First-principles data

crystal & symmetry & case & functional & remark & result \\
\hline
Ba2ScBiN6 & No. 123 & uniaxial strain ∥ [110]: +2.4%, transverse dimensions constant & HSE06 hybrid DFT & - & density of states within about 0.2 eV of the Fermi level 0.819 states/eV per atom; energy relative to the unstrained cell 2.830 meV/atom; uniaxial stress, positive in tension 2.547 GPa \\
PtS2F2 & No. 12 & - & HSE06 hybrid DFT & - & density of states within about 0.2 eV of the Fermi level 0.269 states/eV per atom \\
MnFe3Co2Ni2 & No. 38 & under 5 GPa & DFT (PBEsol) & doubtful & density of states within about 0.2 eV of the Fermi level 1.088 states/eV per atom; spin polarisation near the Fermi level 4.93 %; largest spin moment on one atom 2.266 μB \\
mercury(II) sulfide & No. 221 & - & DFT (PBEsol) & - & density of states within about 0.2 eV of the Fermi level 0.981 states/eV per atom; mean Fermi velocity 4.382 10⁵ m/s \\